Relaxed structures from a DFT study of interstitial Mg at the threading mixed (a+c) dislocation in AlN (P63mc)

They can include metastable forms and reference structures, such as a clean host or a free molecule. Learned potentials proposed many of the starting structures, and made any amorphous part.

The defect in the dipole's cell (Al336MgN336, charge -1, net moment 1 μB), relaxed in r2SCAN:
673
Lattice="18.421 -18.8895 1.8583 18.7425 18.8895 -2.6399 0 0 9.9566" pbc="T T T"
N 21.333 8.982 -1.51
N 13.667 11.746 -1.524
N 22.927 11.654 -1.517
Al 27.488 7.234 -1.411
N 16.784 11.731 -1.388
N 19.883 11.692 -1.373
Al 25.948 9.854 -1.259
N 21.63 14.376 -1.228
Al 26.065 4.577 -1.067
Al 24.438 7.208 -1.083
Al 13.551 9.919 -1.128
N 18.608 14.42 -1.148
N 15.608 14.489 -1.122
Al 15.124 7.195 -0.996
Al 22.89 9.871 -0.981
Al 24.486 12.522 -0.993
Al 23.025 4.527 -0.864
Al 18.266 7.213 -0.875
Al 21.371 7.203 -0.907
Al 16.682 9.913 -0.904
Al 19.806 9.892 -0.859
N 20.445 17.107 -0.904
Al 27.882 2.017 -0.816
Al 16.83 4.516 -0.805
Al 19.949 4.522 -0.783
Al 21.444 12.571 -0.776
Al 15.225 12.651 -0.806
N 17.378 17.171 -0.837
Al 24.807 1.871 -0.728
Al 18.356 12.6 -0.719
Al 34.528 1.018 -0.56
Al 31.394 1.221 -0.631
Al 18.657 1.826 -0.603
Al 21.737 1.828 -0.644
Al 20.162 15.29 -0.497
Al 17.136 15.337 -0.434
N 31.873 4.677 -0.289
Al 18.962 18.021 -0.187
Al 9.446 0.462 -0.067
Al 33.407 3.701 -0.065
N 7.093 4.415 -0.015
Al 6.567 0.786 0.074
Al 3.518 0.875 0.1
Al 13.173 -3.679 0.233
N 28.977 4.643 0.321
N 8.823 7.086 0.28
Al 5.434 3.542 0.399
N 10.388 9.872 0.398
N 10.373 4.265 0.476
N 27.439 7.251 0.469
N 8.74 -4.668 0.65
Al 8.621 3.438 0.603
N 11.963 7.099 0.645
N 25.906 9.883 0.625
Al 11.77 -6.375 0.714
Al 30.547 3.886 0.743
Al 7.187 6.207 0.688
N 7.192 -7.278 0.807
Al 30.553 -6.226 0.775
N 26.05 4.558 0.815
N 24.418 7.212 0.804
N 13.559 9.863 0.797
N 31.074 -4.373 0.908
Al 29.015 6.399 0.887
N 15.142 7.166 0.917
N 22.865 9.89 0.911
N 24.433 12.564 0.894
Al 10.26 -9.025 0.982
Al 10.289 -3.867 1.015
N 13.672 4.408 0.958
N 23.032 4.515 1.028
Al 10.359 6.124 1.032
N 18.276 7.207 1.029
N 21.369 7.204 0.988
Al 27.477 9.004 1.046
N 16.688 9.92 1.008
N 19.798 9.905 1.041
N 32.74 -1.554 1.089
N 27.929 1.945 1.073
N 16.851 4.49 1.102
N 19.964 4.51 1.117
N 21.405 12.602 1.12
N 15.21 12.674 1.112
Al 8.759 -6.415 1.218
N 5.861 -4.578 1.195
N 24.833 1.841 1.17
Al 11.937 8.957 1.186
N 18.33 12.627 1.186
N 29.56 -0.569 1.294
N 34.526 1.05 1.343
N 31.424 1.352 1.264
N 12.492 1.617 1.322
N 15.589 1.767 1.3
N 18.677 1.806 1.297
N 21.757 1.812 1.255
Al 25.984 6.343 1.301
Al 32.591 -3.412 1.414
N 23.536 -0.885 1.431
N 26.581 -0.794 1.384
Al 27.62 3.735 1.367
Al 13.558 6.259 1.416
Al 24.419 8.983 1.381
Al 13.611 11.681 1.411
N 20.086 15.332 1.401
N 7.812 -1.968 1.514
N 17.405 -0.911 1.542
N 20.473 -0.898 1.482
Al 12.151 3.448 1.534
Al 22.928 6.309 1.538
Al 15.107 8.989 1.487
N 17.019 15.371 1.465
N 25.325 -3.583 1.642
N 28.36 -3.418 1.621
N 4.762 -1.832 1.642
N 11.312 -1.332 1.63
N 14.332 -0.99 1.624
Al 24.601 3.642 1.609
Al 16.721 6.308 1.602
Al 19.84 6.314 1.636
Al 18.236 9.012 1.613
Al 21.345 8.99 1.574
Al 22.935 11.65 1.573
N 22.324 -14.387 1.722
N 19.21 -14.336 1.749
N 19.194 -3.607 1.713
N 22.258 -3.609 1.656
Al 15.312 3.588 1.708
Al 21.536 3.618 1.727
Al 16.735 11.722 1.68
Al 19.861 11.685 1.705
N 18.902 18.062 1.709
N 20.902 -6.318 1.83
N 24.015 -6.326 1.831
Al 7.415 -3.749 1.752
N 16.147 -3.629 1.845
Al 34.336 -0.774 1.756
Al 31.319 -0.561 1.813
N 9.416 0.491 1.795
Al 26.435 1.015 1.809
Al 18.441 3.617 1.761
N 33.383 3.777 1.806
N 16.15 -14.275 1.911
N 20.922 -11.689 1.867
N 24.067 -11.741 1.914
N 19.412 -8.996 1.94
N 22.525 -9.026 1.898
N 17.82 -6.308 1.938
Al 20.253 0.914 1.935
Al 23.338 0.928 1.876
Al 29.561 1.325 1.874
Al 18.53 14.39 1.937
Al 21.596 14.357 1.86
Al 15.382 14.458 1.922
Al 18.869 -17.965 2.008
N 17.827 -11.649 1.977
N 25.668 -9.041 2.004
N 27.172 -6.293 1.962
Al 4.446 -3.641 2.024
Al 28.202 -1.634 2.015
N 6.573 0.823 1.963
Al 14.114 0.841 2
N 3.533 0.902 1.998
Al 17.175 0.905 1.969
N 16.333 -8.982 2.125
N 13.143 -3.755 2.098
Al 22.045 -1.794 2.113
Al 25.123 -1.757 2.069
Al 33.034 1.993 2.075
Al 20.737 -15.292 2.239
N 14.768 -6.341 2.177
Al 18.978 -1.797 2.17
Al 11.174 0.53 2.176
Al 17.336 17.13 2.233
Al 20.407 17.08 2.171
Al 17.669 -15.249 2.331
N 14.766 -11.61 2.254
Al 20.755 -4.507 2.324
Al 23.835 -4.501 2.298
Al 26.963 -4.422 2.305
Al 15.922 -1.82 2.265
Al 9.488 -1.472 2.341
Al 6.367 -1.011 2.304
N 5.453 3.574 2.307
Al 22.466 -12.616 2.422
Al 22.47 -7.217 2.44
Al 17.708 -4.506 2.427
Al 12.888 -1.967 2.393
Al 3.283 -0.918 2.385
Al 19.368 -12.581 2.459
Al 20.967 -9.905 2.493
Al 24.086 -9.933 2.522
N 13.265 -8.976 2.45
Al 19.38 -7.203 2.496
Al 25.603 -7.202 2.508
N 8.635 3.442 2.494
N 30.419 3.727 2.508
Al 17.889 -9.883 2.613
N 11.717 -6.344 2.592
N 30.417 -6.349 2.649
Al 14.705 -4.552 2.644
N 7.206 6.217 2.597
Al 16.313 -12.541 2.655
N 11.726 -11.601 2.672
Al 27.229 -9.962 2.705
Al 16.331 -7.205 2.681
Al 8.199 1.604 2.659
Al 5.125 1.748 2.68
Al 2.048 1.806 2.702
Al 28.73 -7.195 2.809
N 10.155 -3.659 2.785
Al 31.963 4.609 2.826
N 28.957 6.365 2.766
Al 14.836 -9.859 2.882
N 10.209 -8.998 2.863
Al 30.635 -4.431 2.912
N 27.429 8.98 2.929
Al 13.296 -12.485 3.048
Al 13.294 -7.213 3.011
Al 7.095 4.377 3.05
N 10.406 6.118 2.954
N 8.701 -6.36 3.096
Al 11.708 -4.558 3.111
N 11.947 8.946 3.1
N 27.524 3.667 3.233
N 25.932 6.312 3.187
Al 11.789 -9.859 3.271
N 32.335 -3.423 3.264
N 13.584 6.244 3.327
Al 8.79 7.077 3.345
N 24.383 8.967 3.269
N 13.57 11.755 3.318
N 12.135 3.452 3.427
Al 29.085 4.618 3.437
N 22.891 6.287 3.432
N 15.126 9.003 3.386
Al 10.27 -7.252 3.46
N 24.541 3.605 3.5
N 16.72 6.297 3.505
N 19.82 6.299 3.535
N 18.238 9.016 3.516
N 21.329 8.985 3.469
Al 10.328 9.862 3.496
N 22.92 11.656 3.461
N 7.307 -3.66 3.617
N 34.262 -0.767 3.64
N 15.293 3.565 3.615
N 21.492 3.588 3.625
Al 10.41 4.299 3.56
Al 27.487 7.234 3.568
N 19.865 11.699 3.604
N 16.742 11.757 3.588
N 31.311 -0.594 3.691
N 26.394 0.976 3.708
N 18.41 3.592 3.663
Al 11.94 7.124 3.71
Al 25.946 9.855 3.719
Al 8.856 -4.626 3.771
N 20.21 0.881 3.835
N 23.291 0.894 3.777
N 29.525 1.276 3.766
N 18.552 14.421 3.833
N 21.611 14.377 3.751
N 15.397 14.559 3.839
N 18.88 -17.937 3.909
Al 7.236 -7.26 3.907
N 4.367 -3.591 3.914
N 28.17 -1.656 3.915
N 14.087 0.804 3.895
N 17.14 0.87 3.868
Al 26.065 4.576 3.912
Al 24.437 7.208 3.896
Al 13.508 9.908 3.858
N 22.001 -1.826 4.013
N 25.082 -1.787 3.972
N 11.154 0.557 4.05
N 33.018 2.03 3.956
Al 13.648 4.461 4.02
Al 15.118 7.202 3.992
Al 22.888 9.872 3.998
Al 24.483 12.522 3.985
N 20.75 -15.267 4.141
N 18.933 -1.832 4.068
Al 32.663 -1.71 4.145
Al 23.025 4.526 4.114
Al 18.262 7.218 4.104
Al 21.369 7.205 4.071
Al 16.665 9.926 4.082
Al 19.801 9.896 4.12
N 20.434 17.108 4.071
N 17.361 17.176 4.133
N 17.671 -15.221 4.225
N 20.711 -4.534 4.221
N 23.788 -4.53 4.2
N 26.868 -4.484 4.206
N 15.878 -1.861 4.16
N 9.431 -1.371 4.24
N 6.307 -0.955 4.205
Al 24.812 1.863 4.248
Al 27.885 2.011 4.163
Al 16.828 4.519 4.174
Al 19.948 4.524 4.195
Al 21.436 12.571 4.203
Al 15.188 12.688 4.201
N 22.472 -12.598 4.323
N 22.44 -7.232 4.342
Al 5.867 -4.598 4.296
N 17.657 -4.538 4.319
N 12.868 -2.024 4.27
N 3.223 -0.869 4.283
Al 31.396 1.196 4.338
Al 21.738 1.828 4.334
Al 18.339 12.601 4.274
N 19.363 -12.564 4.355
N 20.952 -9.903 4.391
N 24.082 -9.937 4.428
N 19.344 -7.217 4.391
N 25.57 -7.232 4.418
Al 29.552 -0.549 4.4
Al 34.498 0.982 4.403
Al 12.495 1.69 4.393
Al 15.574 1.802 4.375
Al 18.657 1.827 4.375
N 16.294 -12.518 4.54
N 17.862 -9.879 4.504
N 14.638 -4.591 4.527
Al 23.523 -0.867 4.511
Al 26.576 -0.781 4.458
N 8.148 1.668 4.55
Al 17.069 15.348 4.521
Al 20.138 15.291 4.478
Al 17.391 -17.029 4.634
N 27.231 -9.991 4.625
N 16.282 -7.221 4.569
Al 7.755 -2.041 4.615
Al 17.391 -0.886 4.621
Al 20.457 -0.88 4.561
N 2 1.849 4.6
N 5.082 1.796 4.578
N 28.667 -7.256 4.689
N 29.938 -4.44 4.691
Al 22.239 -3.593 4.734
Al 25.306 -3.563 4.718
Al 28.332 -3.433 4.665
Al 4.726 -1.863 4.721
Al 11.285 -1.207 4.727
Al 14.321 -0.944 4.701
N 31.88 4.677 4.691
Al 19.246 -14.37 4.833
Al 22.344 -14.415 4.797
N 14.794 -9.866 4.766
Al 19.182 -3.591 4.795
Al 18.954 18.021 4.79
N 13.252 -12.5 4.925
Al 20.937 -11.701 4.946
N 13.233 -7.242 4.894
Al 20.892 -6.305 4.908
Al 23.985 -6.31 4.905
Al 16.148 -3.603 4.932
Al 9.444 0.463 4.911
Al 33.409 3.69 4.912
Al 16.208 -14.315 5.003
Al 24.062 -11.751 4.984
Al 19.423 -8.993 5.023
Al 22.519 -9.022 4.973
Al 17.825 -6.295 5.023
Al 27.093 -6.262 5.027
N 11.619 -4.638 4.977
N 7.093 4.418 4.965
Al 17.863 -11.663 5.064
Al 25.644 -9.037 5.068
Al 6.564 0.786 5.052
Al 3.513 0.874 5.079
N 11.741 -9.882 5.151
Al 16.361 -8.98 5.215
Al 30.247 -6.302 5.228
Al 13.171 -3.679 5.211
Al 14.822 -11.631 5.349
N 10.21 -7.284 5.338
Al 14.789 -6.322 5.272
N 28.978 4.645 5.298
N 8.824 7.099 5.265
Al 5.433 3.543 5.379
N 27.44 7.251 5.447
N 10.381 9.924 5.413
Al 13.309 -8.989 5.545
N 10.369 4.265 5.454
N 8.736 -4.668 5.629
Al 8.62 3.439 5.583
N 11.95 7.093 5.625
N 25.907 9.882 5.603
Al 11.769 -6.375 5.692
Al 30.55 3.885 5.712
Al 7.189 6.214 5.67
N 13.526 9.822 5.724
Al 11.786 -11.629 5.77
N 7.189 -7.278 5.786
N 26.049 4.561 5.792
N 24.417 7.212 5.782
N 13.672 4.41 5.936
Al 29.017 6.4 5.865
N 15.142 7.171 5.899
N 22.865 9.889 5.889
N 24.437 12.563 5.871
Al 10.259 -9.025 5.961
Al 10.286 -3.868 5.993
N 23.031 4.517 6.005
Al 10.356 6.124 6.013
N 18.275 7.211 6.006
N 21.368 7.204 5.966
Al 27.478 9.004 6.025
N 16.679 9.932 5.986
N 19.798 9.905 6.019
N 32.709 -1.554 6.067
N 24.827 1.847 6.145
N 27.927 1.952 6.051
N 16.85 4.492 6.08
N 19.963 4.511 6.094
N 21.413 12.6 6.098
N 15.3 12.788 6.08
Al 8.757 -6.415 6.196
N 5.854 -4.577 6.175
N 31.422 1.357 6.237
N 21.754 1.814 6.233
Al 11.944 8.964 6.16
N 18.353 12.63 6.173
N 26.56 -0.78 6.345
N 29.547 -0.556 6.283
N 34.518 1.06 6.306
N 12.492 1.618 6.301
N 15.589 1.768 6.278
N 18.676 1.807 6.275
Al 27.62 3.742 6.343
Al 25.984 6.344 6.279
Mg 13.448 11.842 6.316
N 23.527 -0.879 6.408
Al 13.555 6.264 6.391
Al 15.072 9.018 6.45
Al 24.419 8.983 6.36
N 20.115 15.338 6.372
N 17.096 15.41 6.414
N 17.341 -16.994 6.529
N 7.81 -1.967 6.492
N 17.404 -0.911 6.52
N 20.47 -0.896 6.46
Al 12.151 3.449 6.512
Al 22.927 6.31 6.516
N 22.249 -3.606 6.634
N 25.3 -3.569 6.622
N 28.237 -3.361 6.551
Al 32.496 -3.313 6.605
N 4.757 -1.832 6.62
N 11.311 -1.33 6.608
N 14.331 -0.989 6.602
Al 24.599 3.646 6.586
Al 16.718 6.313 6.579
Al 19.839 6.316 6.613
Al 18.229 9.017 6.589
Al 21.344 8.989 6.552
Al 22.94 11.648 6.551
N 22.322 -14.387 6.701
N 19.206 -14.34 6.728
Al 29.864 -4.233 6.654
Al 7.41 -3.748 6.73
N 19.19 -3.607 6.692
Al 34.331 -0.758 6.708
Al 15.311 3.59 6.686
Al 18.439 3.619 6.738
Al 21.534 3.62 6.705
Al 16.73 11.739 6.657
Al 19.872 11.681 6.687
N 18.928 18.073 6.687
N 20.921 -11.691 6.846
N 20.897 -6.317 6.809
N 24 -6.323 6.812
N 16.146 -3.629 6.823
Al 31.307 -0.541 6.789
N 9.415 0.493 6.774
Al 26.426 1.027 6.78
N 33.383 3.777 6.786
Al 21.612 14.356 6.836
N 16.148 -14.279 6.888
N 24.067 -11.739 6.893
N 19.411 -8.997 6.919
N 22.523 -9.026 6.877
N 17.818 -6.308 6.917
N 27.11 -6.25 6.935
N 6.572 0.824 6.941
Al 17.174 0.906 6.947
Al 20.251 0.915 6.913
Al 23.334 0.932 6.854
Al 29.563 1.352 6.855
Al 18.572 14.398 6.906
Al 18.857 -17.973 6.986
N 17.826 -11.651 6.955
N 25.665 -9.034 6.981
Al 4.436 -3.641 7.001
Al 25.109 -1.743 7.047
Al 28.158 -1.573 6.988
Al 14.114 0.842 6.978
N 3.53 0.903 6.976
Al 15.556 14.462 6.951
N 16.333 -8.982 7.103
N 30.171 -6.023 7.125
N 13.144 -3.755 7.076
Al 18.976 -1.796 7.149
Al 22.04 -1.791 7.091
Al 33.034 1.995 7.055
Al 20.734 -15.294 7.217
N 14.768 -11.61 7.232
N 14.768 -6.341 7.155
Al 15.921 -1.819 7.243
Al 11.174 0.531 7.155
Al 17.375 17.146 7.213
Al 20.424 17.081 7.15
Al 17.664 -15.259 7.307
Al 20.75 -4.507 7.303
Al 23.819 -4.498 7.276
Al 26.891 -4.408 7.306
Al 9.487 -1.471 7.318
Al 6.365 -1.011 7.282
N 5.454 3.578 7.285
Al 19.367 -12.583 7.437
Al 22.466 -12.616 7.4
N 13.266 -8.977 7.428
Al 22.465 -7.217 7.42
Al 17.706 -4.506 7.406
Al 12.888 -1.967 7.371
Al 3.278 -0.918 7.362
Al 20.966 -9.906 7.471
Al 24.087 -9.931 7.499
Al 19.378 -7.204 7.475
Al 25.593 -7.197 7.493
N 8.635 3.446 7.474
N 30.418 3.723 7.479
Al 16.313 -12.544 7.632
N 11.728 -11.601 7.649
Al 17.888 -9.884 7.591
N 11.718 -6.345 7.57
Al 14.705 -4.552 7.623
Al 8.199 1.606 7.638
N 7.216 6.231 7.578
Al 27.232 -9.937 7.698
Al 16.331 -7.206 7.66
Al 28.761 -7.063 7.728
Al 5.124 1.75 7.658
Al 2.046 1.807 7.679
N 28.959 6.365 7.744
N 10.21 -8.998 7.841
N 10.157 -3.659 7.763
Al 31.961 4.609 7.801
Al 14.836 -9.859 7.86
N 10.412 6.126 7.935
N 27.431 8.979 7.907
Al 13.298 -12.486 8.026
Al 13.295 -7.214 7.99
Al 7.098 4.385 8.028
N 8.703 -6.361 8.074
Al 11.709 -4.558 8.088
N 11.986 8.958 8.085
Al 11.79 -9.86 8.248
N 27.525 3.672 8.21
N 25.933 6.313 8.165
N 24.385 8.967 8.247
N 13.586 6.242 8.304
Al 8.805 7.098 8.322
Al 10.271 -7.253 8.438
N 12.135 3.453 8.405
Al 29.088 4.618 8.416
N 22.892 6.287 8.41
N 15.137 8.993 8.367
Al 10.399 9.932 8.444
N 32.558 -3.279 8.48
N 24.539 3.609 8.477
Al 10.413 4.304 8.539
N 16.725 6.292 8.483
N 19.823 6.295 8.513
N 18.249 9.005 8.492
N 7.311 -3.661 8.594
N 34.338 -0.699 8.601
N 15.293 3.564 8.593
N 18.411 3.59 8.641
N 21.492 3.588 8.603
Al 8.859 -4.626 8.747
N 31.331 -0.572 8.671
N 26.383 0.995 8.681
N 29.531 1.295 8.747
Al 11.949 7.133 8.684
N 17.14 0.869 8.846
N 20.21 0.88 8.814
N 23.289 0.897 8.756
N 18.875 -17.938 8.886
Al 7.239 -7.261 8.885
N 4.378 -3.591 8.89
N 28.126 -1.578 8.879
N 14.088 0.804 8.873
N 33.027 2.038 8.941
N 18.934 -1.832 9.047
N 22.002 -1.826 8.992
N 25.08 -1.778 8.952
N 11.155 0.557 9.028
Al 13.648 4.461 8.997
N 20.75 -15.266 9.119
Al 30.886 -3.79 9.128
N 15.879 -1.861 9.139
N 17.67 -15.22 9.2
N 20.72 -4.534 9.2
N 23.811 -4.526 9.178
N 26.933 -4.443 9.207
N 12.869 -2.024 9.248
Al 32.784 -1.534 9.174
N 9.434 -1.371 9.217
N 6.312 -0.955 9.183
N 19.364 -12.562 9.333
N 22.477 -12.594 9.302
N 22.46 -7.227 9.323
Al 5.873 -4.599 9.273
N 17.66 -4.538 9.297
N 3.233 -0.867 9.26
N 20.958 -9.9 9.37
N 24.098 -9.925 9.407
N 19.351 -7.215 9.37
N 25.634 -7.208 9.408
Al 29.549 -0.529 9.373
Al 12.495 1.69 9.371
Al 15.574 1.801 9.354
N 16.295 -12.518 9.518
N 17.864 -9.878 9.483
N 16.285 -7.221 9.547
N 14.64 -4.591 9.505
Al 20.457 -0.881 9.54
Al 23.519 -0.865 9.492
Al 26.553 -0.748 9.452
N 8.15 1.668 9.528
Al 17.388 -17.027 9.607
N 27.267 -9.944 9.612
Al 7.759 -2.042 9.593
Al 17.392 -0.886 9.599
N 5.086 1.796 9.555
N 2.009 1.852 9.578
N 14.795 -9.866 9.745
N 28.909 -7.069 9.699
Al 22.25 -3.594 9.714
Al 25.325 -3.552 9.707
Al 28.347 -3.316 9.706
Al 4.733 -1.863 9.698
Al 11.286 -1.207 9.704
Al 14.321 -0.944 9.679
Al 19.246 -14.37 9.81
Al 22.345 -14.413 9.775
Al 19.187 -3.591 9.773
N 13.252 -12.5 9.903
Al 20.939 -11.699 9.925
N 13.235 -7.242 9.872
Al 20.902 -6.305 9.886
Al 24.016 -6.305 9.884
Al 16.15 -3.603 9.91
Al 16.208 -14.314 9.981
Al 17.864 -11.663 10.042
Al 24.067 -11.743 9.963
Al 19.426 -8.993 10.001
Al 22.527 -9.019 9.952
Al 17.829 -6.295 10.001
Al 27.193 -6.231 10.016
N 11.621 -4.638 9.955
N 11.742 -9.882 10.129
Al 25.664 -9.021 10.053
Al 16.362 -8.98 10.193
Al 14.822 -11.632 10.327
N 10.212 -7.284 10.316
Al 14.791 -6.322 10.251
Al 13.309 -8.989 10.524
Al 11.787 -11.629 10.749
N 17.359 -16.976 11.506
